Simulation summary

NbP in I41md, dilute Bi dopant
functional: r2SCAN
remark: it replaces P
heat of solution at saturation: 2.39 eV
change of volume: 13.5 Å³ per solute atom

C40 TaSi2 in P6222, dilute Ti dopant
functional: r2SCAN
remark: it replaces Ta
heat of solution at saturation: 0.00 eV
change of volume: -1.2 Å³ per solute atom
strongest binding with a neighbouring vacancy: -0.04 eV

Pt7Cu in Fm-3m, dilute Si solute
functional: r2SCAN
remark: it replaces Pt
heat of solution at saturation: 1.14 eV
change of volume: -3.2 Å³ per solute atom

La2Rh3Au4 in Fmmm, dilute Pt dopant
functional: r2SCAN
remark: it replaces Rh
heat of solution at saturation: -0.04 eV
change of volume: 1.2 Å³ per solute atom

Pd2Si in P-62m, dilute Se solute
functional: r2SCAN
remark: it replaces Si
heat of solution at saturation: 0.30 eV
change of volume: 7.4 Å³ per solute atom

B2 FeCo in Pm-3m, dilute Bi solute
functional: r2SCAN
remark: it replaces Fe
heat of solution at saturation: 2.57 eV
change of volume: 12.4 Å³ per solute atom

Ba2Ir3O9 in I23, dilute Al dopant
functional: r2SCAN
remark: it replaces Ir
heat of solution at saturation: 1.27 eV
change of volume: -4.0 Å³ per solute atom

α-Ta2C in P-3m1, dilute strontium substitutional on tantalum
functional: r2SCAN
heat of solution at saturation: 5.17 eV
change of volume: 9.7 Å³ per solute atom

CaAu3Ga in Pa-3, dilute Si solute
functional: r2SCAN
remark: it replaces Ga
heat of solution at saturation: 0.15 eV
change of volume: -3.0 Å³ per solute atom

MnCo2Ga8 in Cmmm, dilute Au solute
functional: r2SCAN
remark: it replaces Ga
heat of solution at saturation: 0.47 eV
change of volume: 3.1 Å³ per solute atom

SrCuBi in P63/mmc, dilute P solute
functional: r2SCAN+rVV10
remark: it replaces Bi
heat of solution at saturation: 0.22 eV
change of volume: -21.0 Å³ per solute atom

NbS in P-6m2, dilute Cu dopant
functional: r2SCAN
remark: it replaces S
heat of solution at saturation: -0.42 eV
change of volume: -0.2 Å³ per solute atom